Computed values

HSE06+D3 gives NaBiGeTe3 (P3m1) a total magnetic moment per atom of 0.0 Bohr magnetons per atom. DFT-r2SCAN gives Ti<sub>4</sub>Fe (I4/m) a total magnetic moment per atom of 0.1 Bohr magnetons per atom. DFT-PBEsol predicts that IrB (iridium monoboride) (P-6m2) has a total magnetic moment per atom of 0.0 Bohr magnetons per atom. DFT-HSE06 predicts that La<sub>2</sub>ZnTiO<sub>6</sub> (lanthanum zinc titanate) (P2<sub>1</sub>/c) has a total magnetic moment per atom of 0.0 Bohr magnetons per atom. DFT-r2SCAN predicts that Pt<sub>5</sub>AgSi (P4/mmm) has a total magnetic moment per atom of 0.0 Bohr magnetons per atom. r²SCAN+rVV10 gives NaAl(AsO4)F (C2/c) a total magnetic moment per atom of 0.0 Bohr magnetons per atom. optB86b-vdW gives Na<sub>2</sub>Pt<sub>2</sub>Ge (P-3m1) a total magnetic moment per atom of 0.0 Bohr magnetons per atom. optB86b-vdW predicts that HoO(NO<sub>3</sub>) (Aem2) (remark: 4f moments left out) has a total magnetic moment per atom of 0.0 Bohr magnetons per atom. DFT-r2SCAN predicts that Sr2Ag2In (C2/c) has a total magnetic moment per atom of 0.0 Bohr magnetons per atom. r²SCAN+rVV10 gives Zr<sub>2</sub>Ni<sub>2</sub>GaSb (R3m) a total magnetic moment per atom of 0.0 Bohr magnetons per atom. r²SCAN+U+rVV10 predicts that LaBi3Ni4O12 (P1) has a total magnetic moment per atom of 0.0 Bohr magnetons per atom. r²SCAN+rVV10 gives Cd<sub>2</sub>TeS (P-4m2) a total magnetic moment per atom of 0.0 Bohr magnetons per atom.